Computed values

r2SCAN meta-GGA run on Cd2SeTe [P3m1], Sb substituting for Se, 1 in 9 finished: energy of substitution = 2.18 eV